Simulation summary

| Crystal | Case | Theory | Remark | ¹⁷O QCC (C_Q) [MHz] | Quadrupole asymmetry parameter η |
|---|---|---|---|---|---|
| underdense amorphous InGaZnO4 of density 4.75 g/cm³ | O atom (neighbours Zn at 2.05 Å (which has 4 O), In at 2.17 Å (5 O), In at 2.19 Å (3 O), In at 2.30 Å (6 O); 2.94 Å from the defect) at an O vacancy (charge 0; the missing O was bonded to 2 In and 1 Zn; nearest metals In at 1.8 Å, Zn at 2.2 Å, In at 2.5 Å, Ga at 3.3 Å and In at 3.6 Å) | LAK on r2SCAN geometries | such values missed their lab check; a learned potential made the glass; includes a lasting rearrangement of the glass | -2.50 | 0.41 |